CsPdCoF5 (Imma) was studied in PBE+U, where its ΔE_f equals -2.27 eV per atom. Within LDA, beryllium selenide (Fm-3m) (remark: doubtful: the gap is so narrow that the bands may be crossed or inverted) is found to have a calculated direct gap E_g,dir of 3.256 eV. Measurements on BeSe (zincblende, F-43m) find a smallest direct gap of 5.5 eV (direct gap at zone centre). Sn2PtS6 (P-3m1) was studied in GLLB-SC (remark: doubtful), where its direction-averaged hole mass m_h (harmonic mean) equals 1.480 m_e. Within MACE-MPA-0 (machine-learned potential), SrIn2As2 (P6_3/mmc) (-1.2% uniaxial strain along [11-20]) is found to have a lowest ω_opt(Γ) (< 0 if imaginary) of 30.73 cm^-1. Within GGA-PBEsol, Zn5S4Se (R3m) (+0.5% uniaxial strain along [1-100]) is found to have a c of 46.94 angstrom, a density of 4.460 g/cc, an avg. NN distance r_NN of 2.331 angstrom, a distance from zinc to the closest atom in its first coordination shell of 2.316 angstrom, a longest Zn bond length in the first coordination shell of 2.438 angstrom and an average transverse strain of -0.114 %. MoCu5 (R-3c) was studied in LDA, where its mean atomic volume equals 11.8 Å3/atom. Within GGA-PBEsol, MnCdC2O6 (R-3) is found to have an effective mass of electrons of 0.81 m_e. Within EAM (force field), AgCu2Al (R3m) is found to have a G_H of 31.43 GPa, a Hill Young's modulus E_H of 86.44 GPa, a c11 of 166.6 GPa, a c12 of 91.58 GPa, a c13 of 85.49 GPa and a c33 of 181.0 GPa. W4S5Se3 (Cm) (-1% uniaxial strain along [001]) was studied in PBE+D3(BJ), where its longest W bond length in the first coordination shell equals 2.530 angstrom and its average transverse strain equals 0.168 %. DyPtBi (F-43m) (-0.75% biaxial strain in the (001) plane) was studied in GGA-PBE, where its maximum site-projected spin moment equals 4.669 μB, its ΔE vs. the undeformed cell equals 1.329 meV atom⁻¹ and its average in-plane stress (tensile positive) equals -1.028 GPa. Ru (Im-3m) was studied in AM05, where its N(E) within ~0.2 eV of E_F equals 1.969 states/eV per atom. PtCo2NiSi4 (Pm) was studied in r²SCAN, where its mean atomic volume equals 12.5 Å3/atom.